Simulation summary

compound; case; functional; remark; result
dissociative attachment of an electron to an isolated Ta(NH2) molecule yielding NH2⁻ and atomic Ta; -; r2SCAN-D4//ωB97X-D3(BJ); "not checked against measurements; an atom's spin-orbit lowering may be too small"; thermochemical threshold at 0 K 3.59 eV
aqueous [Sb(OH)(H2O)4]²⁺; distorted square pyramidal, singlet; ωB97M-V/SMD//B3LYP-D4 with no outer waters; -; "Sb–OH Wiberg bond index 0.78; lowest Wiberg index between antimony and an aqua ligand 0.30; largest Sb–O(water) Wiberg bond index 0.31"
transition state for diffusion of O into the Si-terminated C54-TiSi2(111) surface; axes a < b < c, the most weakly bound atom of an adsorbed layer of 10.3 O atoms/nm² (7 per cell), with the others left on the surface, between its most stable site up to 2.15 Å deep and that 2.15 to 4.3 Å deep; rev-vdW-DF2; the clean surface is partly reconstructed; "height of the oxygen atom over the uppermost atoms of the pristine surface -3.97 Å; distance from the oxygen atom to its nearest silicon neighbor 1.73 Å; distance from the oxygen atom to its nearest titanium neighbor 1.98 Å; distance from O to its nearest O neighbor in the adlayer 4.42 Å; Bader charge of the oxygen atom -1.62 e"
gaseous InMe2(OCH2CF3); name: dimethyl(2,2,2-trifluoroethoxo)indium; ωB97X-D3(BJ); -; "distance between the central In atom and a coordinating C atom 2.128 Å; In–O distance 2.040 Å; ∠C–In–C 141 °; C-In-O bond angle (min.) 108 °; largest ∠C–In–O 111 °"